DFT results

Calculations on MoOCl4 adsorbed on a full inhibitor layer of trimethoxy(propyl)silane (bound by Si(nPr)(OMe)3 + H* → SiC5H13O2* + CH4O; 2.8 per nm²), less one molecule per cell, on a-SiO2 with a surface OH coverage of 4.1 per nm² (1.45 nm² cell) with transition-state theory on rev-vdW-DF2//r2SCAN+rVV10 (remark: not checked against measurements; one patch of a glass that a learned potential made; the slab has a lower form; with estimated vibrations) yield a molecular desorption activation energy from the local Arrhenius slope at 400 °C of 0.72 eV, a log10 of the rate constant for non-dissociative desorption in s⁻¹ at 250 °C of 9.6, a log10 of the rate constant for non-dissociative desorption in s⁻¹ at 400 °C of 11.2 and a log10 of the rate constant for non-dissociative desorption in s⁻¹ at 550 °C of 12.2.